Compound  Symmetry  Case  experimental value  Method  Remark  Result
LaYCu2O2Te2  P4mm  neutral O vacancy, 32-atom cell, from the pure elements  -  DFT-r2SCAN  -  E_f 6.64 eV
Zn₂CdHg₂Se₂Te₃  Cm  -  -  DFT-PBEsol  -  enthalpy of formation -0.33 eV atom⁻¹
Zr₃O  -  (112̄0)-oriented film, ~11 Å thick, outermost Zr replaced by Ti  -  HISS  -  net magnetization 0.37 Bohr magnetons per atom
MgBeZn₂Te₄  Pm  -  -  PET-MAD-S 1.6 (machine-learned potential)  -  polycrystalline shear modulus in the Voigt-Reuss-Hill approximation 22.50 GPa; E_Hill 57.94 GPa; Γ-point frequency of the computational cell's topmost phonon branch 420.6 cm-1; enthalpy of mixing ΔH_mix from the Pmn21 end members BeZnTe₂ and MgZnTe₂ 13.62 meV atom⁻¹; Hill-averaged Poisson ratio 0.288; polycrystalline P-wave velocity 3.896 km/s
Hf2ZrC2N  P-3m1  (11-20) surface, 9.8 Å film  -  WC  doubtful: it includes the strain energy of another functional's geometry  surface energy 3.63 J m⁻²
TiNbW₂Al₁₂  Pmmm  point defect W_Al⁰ (site 1 of 6), 32 atoms/cell  -  optB88-vdW  -  average DOS within approximately ±0.4 eV of the Fermi level 0.349 states/eV per atom
Sr₂Pt₃Ga₄Sn  P4̄m2  -  -  SOGGA  -  average DOS within approximately ±0.4 eV of the Fermi level 0.467 states/eV per atom
Y₃RhGa₃Sn₂  P6̄2m  (101̄0) surface, 12.4 Å thin film  -  DFT-PBEsol  -  surface energy 1.00 J m⁻²
TiMnPtAl  F4̄3m  (1 1 0) surface, 8.5 Å thin film  -  r2SCAN+rVV10  -  electron affinity (EA) 4.52 eV
Al2S3  C2/m  (100) surface, 22.3 Å film  bulk Al2S3 (wurtzite): band gap = 4.1 eV (298 K)  DFT-r2SCAN  -  theoretical band gap Eg 2.11 eV
Ti₈Ta  I4/mmm  (1 1 0) surface, 6.1 Å thin film  -  DFT-PBEsol  -  surface energy 1.77 J m⁻²
In2Ga2S3Se3  Cm  neutral Ga interstitial, 30-atom cell, from the pure elements  -  PET-MAD-S 1.6+D3(BJ) (machine-learned potential)  -  E_f 0.01 eV